Simulation summary

compound; system; theory; greatest force pulling the Br back [eV/Å]; rise of the Br at the greatest force [Å]; angle of its flight from the normal (as the Br comes clear) [degrees]; kinetic energy of its lateral motion (as the Br comes clear) [eV]; kinetic energy of the slab (as the Br comes clear) [eV]; largest displacement in the slab (as the Br comes clear) [Å]
(0001) surface of ruthenium, initially bare, with 1.3 bromine atoms added per square nanometer; recoil ejection of Br from the surface, individual trajectory of bromine recoiling perpendicularly outward from the very top of the slab, initial kinetic energy 3.94 eV, 3 Br–Ru bonds to the surface, 0 K, 0.76 nm² cell; r2SCAN molecular dynamics; 1.95; 0.69; 0; 0.00; 0.07; 0.07